Simulation summary

Within optB88-vdW//PBE0-D3(BJ), the gas-phase reaction MeCpH → MeCp + H (MeCpH: 1-methylcyclopentadiene) is found to have a reaction enthalpy ΔrH at T = 298 K of 328.5 kJ mol⁻¹.
Within ωB97M-V//PBE0-D3(BJ), the gas-phase reaction Co(MeCp)2 + H2 → Co(MeCp)H + MeCpH (remark: not checked against measurements; unsure, as CCSD(T) disagrees; a ground state's spin is unsure) is found to have a reaction enthalpy ΔHr at T = 298 K of 148.7 kJ mol⁻¹, a G(products) − G(reactants) at 298 K and 1 bar of 122 kJ mol⁻¹, a G(products) − G(reactants) at 500 K and 1 bar of 105 kJ mol⁻¹ and a G(products) − G(reactants) at 700 K and 1 bar of 88 kJ mol⁻¹.
Within ωB97M-V//ωB97X-D3(BJ), the metathesis reaction AlH(CH3)2 + SiCl4 → AlH(CH3)Cl + SiCl3CH3 in the gas phase (remark: not checked against measurements) is found to have an enthalpy change of the reaction at 298 K of -99.5 kJ mol⁻¹, a Gibbs free energy of the products relative to the reactants at 100 °C and 1 bar of -102.9 kJ mol⁻¹, a Gibbs free energy of the products relative to the reactants at 200 °C and 1 bar of -104.1 kJ mol⁻¹, a Gibbs free energy of the products relative to the reactants at 300 °C and 1 bar of -105.4 kJ mol⁻¹ and a Gibbs free energy of the products relative to the reactants at 400 °C and 1 bar of -106.7 kJ mol⁻¹.
the gas-phase ligand exchange Rh(acac)(cod) + AlH3 → RhH(cod) + AlH2(acac) (acac: acetylacetonate, cod: 1,5-cyclooctadiene) was studied in PW6B95-D3(BJ)//ωB97X-D3(BJ) (remark: not checked against measurements), where its enthalpy change of the reaction at 298 K equals -83.6 kJ mol⁻¹.
the gas-phase reaction SnH3(OMe) → SnH4 + HCHO was studied in PBE0-D3(BJ) (remark: not checked against measurements), where its reaction enthalpy ΔHr at T = 298 K equals 103.8 kJ mol⁻¹ and its molar reaction entropy Δ_rS_m at 298 K and 1 bar equals 125 J/(mol K).
Within r2SCAN-D4//PBE0-D3(BJ), the gas-phase reaction Zn(C2H5)I → ZnHI + C2H4 (remark: not checked against measurements) is found to have a reaction enthalpy ΔrH at T = 298 K of 113.4 kJ mol⁻¹.
Within RPBE//PBE0-D3(BJ), the gas-phase reaction Al(CH2CHCH2)I2 → Al(CH2CHCH2)I + I (remark: not checked against measurements) is found to have a reaction enthalpy ΔrH at T = 298 K of 275.6 kJ mol⁻¹.
the gas-phase reaction HfBr3 → HfBr2 + Br was studied in r2SCAN-D4//PBE0-D3(BJ) (remark: not checked against measurements), where its reaction enthalpy ΔrH at T = 298 K equals 455.7 kJ mol⁻¹.
the gas-phase reaction Ir(EtCp)(chd) + NH3 → Ir(NH2)(chd) + EtCpH (chd: 1,3-cyclohexadiene) was studied in r2SCAN-D4//PBE0-D3(BJ) (remark: not checked against measurements), where its reaction enthalpy ΔHr at T = 298 K equals 175.4 kJ mol⁻¹.
the gas-phase reaction Ru(tmm)(CO)2 + HOSiH2OSiH2OH → RuH(OSiH2OSiH2OH)(tmm)(CO)2 (second reactant: a molecular model of a pair of neighbouring silanols; surface modeled: silica; tmm: trimethylenemethane) was studied in PBE0-D3(BJ)//ωB97X-D3(BJ) (remark: not checked against measurements; the pair has a much lower bound form, so the molecule may stay on the site instead; the new group bends back onto the metal, which a surface may not allow; a species has a lower, rearranged form; a species is a high-lying triplet, not what would really form), where its enthalpy change of the reaction at 298 K equals 111.2 kJ mol⁻¹.
Within ωB97M(2)//PBE0-D3(BJ), the gas-phase reaction Ta(NtBu)(NEtMe)3 + NH3 → Ta(NtBu)(NH2)(NEtMe)2 + HNEtMe (remark: not checked against measurements) is found to have a reaction enthalpy ΔHr at T = 298 K of 11.0 kJ mol⁻¹.
Within r2SCAN-D4//PBE0-D3(BJ), the gas-phase reaction Si(CH3)3(N(C(CH3)(NCH3))(CH3)) → Si(CH2)(CH3)(N(C(CH3)(NCH3))(CH3)) + CH4 (remark: not checked against measurements) is found to have a reaction enthalpy ΔrH at T = 298 K of 166.0 kJ mol⁻¹.
the gas-phase reaction AlH2Br → AlH + HBr was studied in r2SCAN-D4//PBE0-D3(BJ) (remark: not checked against measurements), where its reaction enthalpy ΔHr at T = 298 K equals 296.1 kJ mol⁻¹.
Within r2SCAN+rVV10//PBE0-D3(BJ), the gas-phase reaction Ru(acac)3 → Ru(acac)2 + acac (acac: acetylacetonate) (remark: not checked against measurements) is found to have a reaction enthalpy ΔrH at T = 298 K of 328.0 kJ mol⁻¹.
Within PBE0-D3(BJ), the gas-phase reaction cymene → cyclo[C(C(CH3)2)CHCHC(CH3)CHCH] + H (cymene: p-cymene) (remark: not checked against measurements) is found to have a reaction enthalpy ΔrH at T = 298 K of 340.3 kJ mol⁻¹ and a ΔrS at 298 K, 1 bar of 122 J/(mol K).
Within ωB97M-V//ωB97X-D3(BJ), the gas-phase oxidative addition Ir(acac)(cod) + HI → IrH(acac)(cod)I (acac: acetylacetonate, cod: 1,5-cyclooctadiene) (remark: this method missed its lab check on transition metals' reaction enthalpies) is found to have an enthalpy change of the reaction at 298 K of -90.7 kJ mol⁻¹, a Gibbs free energy of the products relative to the reactants at 100 °C and 1 bar of -32.2 kJ mol⁻¹, a Gibbs free energy of the products relative to the reactants at 200 °C and 1 bar of -16.0 kJ mol⁻¹, a Gibbs free energy of the products relative to the reactants at 300 °C and 1 bar of 0.2 kJ mol⁻¹ and a Gibbs free energy of the products relative to the reactants at 400 °C and 1 bar of 16.4 kJ mol⁻¹.
Within r2SCAN-D4//PBE0-D3(BJ), the gas-phase reaction AlH2(tBu) → AlH3 + Me2C=CH2 (remark: not checked against measurements) is found to have a reaction enthalpy ΔHr at T = 298 K of 87.8 kJ mol⁻¹.
the gas-phase reaction Si(CH3)3(OCH3) + SiF(OSiH3)3 → SiF(CH3)3 + Si(OCH3)(OSiH3)3 (second reactant: a molecular model of a fluoride; surface modeled: silica) was studied in PBE0-D3(BJ)//ωB97X-D3(BJ) (remark: not checked against measurements), where its enthalpy change of the reaction at 298 K equals -12.1 kJ mol⁻¹.
Within PBE0-D3(BJ), the gas-phase reaction SiBr(CH3)3 → Si(CH3)3 + Br (remark: not checked against measurements) is found to have a reaction enthalpy ΔrH at T = 298 K of 411.5 kJ mol⁻¹ and a ΔrS at 298 K, 1 bar of 138 J/(mol K).
Within CCSD(T)//ωB97X-D3(BJ), the gas-phase ligand exchange MoO2I2 + AlH(CH3)2 → MoH(O)2I + Al(CH3)2I (remark: not checked against measurements) is found to have an enthalpy change of the reaction at 298 K of -22.5 kJ mol⁻¹.
the gas-phase reaction Si(OCH3)3(CH2CH2CH3) + Si(OH)3(Si(OH)3) → Si(OCH3)2(Si(OH)3)(CH2CH2CH3) + Si(OH)3(OCH3) (second reactant: a molecular model of an oxygen vacancy, which is an Si-Si bond; surface modeled: silica) was studied in r2SCAN-D4//ωB97X-D3(BJ) (remark: not checked against measurements), where its enthalpy change of the reaction at 298 K equals -1.2 kJ mol⁻¹.
Within CCSD(T)//PBE0-D3(BJ), the gas-phase reaction Se(NiPr2)2 → Se(NHiPr)(NiPr2) + propene (remark: not checked against measurements) is found to have a reaction enthalpy ΔHr at T = 298 K of 56.8 kJ mol⁻¹.
the gas-phase reaction MoOI3 → MoI3 + O was studied in CCSD(T)//PBE0-D3(BJ) (remark: not checked against measurements), where its reaction enthalpy ΔrH at T = 298 K equals 599.3 kJ mol⁻¹.
the gas-phase reaction Ru(chd)(CO)2 + cyclo[NHSiH2NHSiH2] → RuH(cyclo[NSiH2NHSiH2])(chd)(CO)2 (second reactant: a molecular model of a silazane ring of two Si; surface modeled: silicon nitride; chd: 1,3-cyclohexadiene) was studied in PW6B95-D3(BJ)//ωB97X-D3(BJ) (remark: not checked against measurements; the pair has a much lower bound form, so the molecule may stay on the site instead; a structure keeps a stray imaginary mode; the path may end in a higher isomer of the product), where its enthalpy change of the reaction at 298 K equals 28.7 kJ mol⁻¹.